SevenNet-0 (machine-learned potential) predicts that hexagonal N<sub>3</sub>Ta<sub>2</sub>V (space group P-62m) (remark: without LO-TO splitting) has a top zone-centre optical mode of 622 1/cm.
MACE-MPA-0 (machine-learned potential) predicts that hexagonal Al<sub>2</sub>BaP<sub>2</sub> (space group P6<sub>3</sub>/mmc) (remark: without LO-TO splitting) has a top zone-centre optical mode of 405 1/cm.
DFT (PBEsol) gives NaLiO4 (space group P2/m) (remark: without LO-TO splitting) a top zone-centre optical mode of 1198 1/cm.
PET-OMat-S (machine-learned potential) predicts that monoclinic ordered Sb<sub>2</sub>S<sub>1.5</sub>Te<sub>1.5</sub> (space group C2/m) (remark: doubtful: it relaxed to a cell whose proportions differ from the given one's by over 8%; without LO-TO splitting) has a top zone-centre optical mode of 240 1/cm.
MACE-MPA-0+D3(BJ) (machine-learned potential) gives hexagonal MoSeTe (space group P6<sub>3</sub>mc) (remark: without LO-TO splitting) a top zone-centre optical mode of 305 1/cm.
DFT (PBEsol) predicts that tetragonal O<sub>4</sub>TiV (space group P-42<sub>1</sub>m) (remark: without LO-TO splitting) has a top zone-centre optical mode of 737 1/cm.
PET-OMat-S (machine-learned potential) gives CoPtNi (space group Imm2) (remark: without LO-TO splitting) a top zone-centre optical mode of 220 1/cm.
PET-OMat-S (machine-learned potential) gives TiCrO4 (space group Cmmm) (remark: without LO-TO splitting) a top zone-centre optical mode of 743 1/cm.
PET-OMAD-S (machine-learned potential) predicts that orthorhombic Ge<sub>6</sub>NbTa<sub>2</sub> (space group C222) (remark: without LO-TO splitting) has a top zone-centre optical mode of 255 1/cm.
PET-OMAD-S (machine-learned potential) predicts that hexagonal InMo<sub>3</sub>Te<sub>3</sub> (space group P6<sub>3</sub>/m) (remark: without LO-TO splitting) has a top zone-centre optical mode of 268 1/cm.
PET-OMat-S (machine-learned potential) predicts that Y2Ni2BiSb (space group R3m) (remark: without LO-TO splitting) has a top zone-centre optical mode of 191 1/cm.
PET-MAD-S 1.6 (machine-learned potential) gives rhombohedral C<sub>3</sub>Ta<sub>3</sub>Ti (space group R3m) (remark: without LO-TO splitting) a top zone-centre optical mode of 692 1/cm.
SevenNet-l3i5 (machine-learned potential) predicts that hexagonal HfN<sub>2</sub>W (space group P-6m2) (remark: without LO-TO splitting) has a top zone-centre optical mode of 535 1/cm.
MEAM (force field) gives PdNi3 (space group Pmmn) (remark: without LO-TO splitting) a top zone-centre optical mode of 267 1/cm.
PET-OMat-S+D3(BJ) (machine-learned potential) predicts that monoclinic Ga<sub>3</sub>In<sub>3</sub>Se<sub>4</sub>Te<sub>2</sub> (space group Cm) (remark: without LO-TO splitting) has a top zone-centre optical mode of 254 1/cm.
MACE-MPA-0 (machine-learned potential) predicts that monoclinic CCr<sub>2</sub>NNb<sub>2</sub> (space group P2<sub>1</sub>/m) (remark: without LO-TO splitting) has a top zone-centre optical mode of 613 1/cm.